compound & symmetry & system & method & remark & result \\
\hline
quartz (SiO2) & No. 154 & Ga_Si–H_i, charge +1, spin 1/2, about C1 symmetry, nucleus: O with 1 Si at 1.60 Å and 1 Ga at 1.74 Å, 3.01 Å from the atom with the most spin & r²SCAN on HSE06 geometries & HSE06, which gave the structure, may spread the hole too far & nuclear quadrupole coupling constant of ¹⁷O -5.15 MHz; local spin population from Voronoi analysis 0.086 electrons \\
monoclinic HfO2 & - & Au_i, charge 0, spin 1/2, about C1 symmetry, nucleus: O with 4 Hf at 2.13 to 2.33 Å, 2.95 Å from the atom with the most spin & PBEsol on HSE06 geometries & this charge is never the stable one; the sign means little, as η is near 1 & nuclear quadrupole coupling constant of ¹⁷O 0.26 MHz \\
α-Al2O3 & R-3c & Mg on Al's site next to interstitial H, charge +2, spin 1, about C1 symmetry, nucleus: O with 3 Al at 1.90 to 1.99 Å, with the most spin & r²SCAN on HSE06 geometries & - & nuclear quadrupole coupling constant of ¹⁷O -10.8 MHz; local spin population from Voronoi analysis 0.716 electrons \\